Q: What does PBE give for a film, in (10$\bar{1}$0) orientation, of Fe$_2$Ni (parent-cubic {211} orientation, with a thickness of about 10 Å)?
A: The near-Fermi-level density of states (DOS, window half-width ≈ 0.2 eV) is 1.163 states/eV per atom, the spin polarisation near the Fermi level is -23.69 % and the maximum local spin moment is 2.662 Bohr magnetons.

Task: estimate the PBE result for Cd2TeS (P-4m2).
Answer: maximum zone-centre vibrational frequency of the computational cell 238.1 cm⁻¹

Q: What does optB88-vdW give for Al$_6$TaTi (P4/mmm, no. 123)?
A: The near-Fermi-level density of states (DOS, window half-width ≈ 0.4 eV) is 0.315 states/eV per atom.

Q: What does PBEsol give for a neutral S-site vacancy (site 5 of 5) in zinc sulfide (ZnS) (Cm, no. 8) (30 atoms per supercell)?
A: The average outward displacement of the defect's nearest neighbors is -0.262 Å and the largest displacement magnitude among host-lattice atoms is 0.520 Å.

Q: What does PET-OMAD-S (machine-learned potential) give for a (10$\bar{1}$0)-oriented hexagonal zinc telluride surface (P6$_3$mc, no. 186) (3.8 Å slab)?
A: The surface energy γ is 0.26 J/m².
Experiment gives ZnTe (F-43m) a surface energy of 0.56 J/m² ((110) face, fracture energy, fracture experiments).

Task: estimate the LDA result for Co$_4$ScZr (F$\bar{4}$3m, no. 216).
Answer: near-Fermi-level density of states (DOS, window half-width ≈ 0.4 eV) 1.224 states/eV per atom

Task: estimate the PBE+D3(BJ) result for HfSSe (P3m1, no. 156).
Answer: calculated gap between the highest occupied and lowest unoccupied levels 0.196 eV and calculated largest gap near E$_F$ 0.205 eV

Task: estimate the r²SCAN+D3(BJ) result for V substituting for W (next to 3 S and 3 Se) in W2SSe3 (P3m1) (1 in 8).
Answer: a 3.275 Å, lattice parameter c 12.72 Å, mean dopant–neighbour distance over the 6 closest atoms 2.426 Å and per-atom volume change ΔV/V$_0$ -0.798 %

Q: What does PBE give for a (0001) slab of titanium(III) oxide (Ti$_2$O$_3$) (R$\bar{3}$c, no. 167) (11.5 Å slab)?
A: The near-Fermi-level density of states (DOS, window half-width ≈ 0.2 eV) is 0.856 states/eV per atom.

Q: What does RPBE give for Ge2SiC (Pmm2)?
A: The near-Fermi-level density of states (DOS, window half-width ≈ 0.4 eV) is 0.238 states/eV per atom.

Q: What does PBEsol give for a (110)-oriented zinc-blende cadmium telluride surface (F$\bar{4}$3m, no. 216) (9.1 Å slab)?
A: The calculated E$_g$ (direct) is 1.413 eV.
When bulk CdTe (F-43m) is measured, the band gap is 1.5 eV (bulk).

Task: estimate the LDA result for the neutral O interstitial in magnesium cyanamide (MgCN$_2$) (R$\bar{3}$m, no. 166) (32-atom supercell, referenced to the pure elements) (remark: doubtful: it includes the strain energy of another functional's geometry).
Answer: E$_{form}$ 0.75 eV

Task: estimate the WC result for a (001) slab of barium orthostannate (Ba$_2$SnO$_4$) (I4/mmm, no. 139) (13.4 Å slab).
Answer: surface energy γ 0.63 J/m²

Task: estimate the PBEsol result for the (010) surface of TaWMo3 (Cm) (8.9 Å film).
Answer: workfunction 4.70 eV

Task: estimate the RPBE result for a (010)-oriented monoclinic hafnium oxide surface (10.4 Å slab).
Answer: conduction band minimum below the vacuum level 1.79 eV
Measurements on HfO2 (phase not stated) find an electron affinity of 2.5 eV.

Q: What does LDA give for O-site P (next to 2 Al and 2 Lu) in LuAP (LuAlO$_3$) (R32, no. 155) (16.7% P-doped)?
A: The calculated largest gap near E$_F$ is 1.846 eV and the calculated gap between the highest occupied and lowest unoccupied levels is 0.080 eV.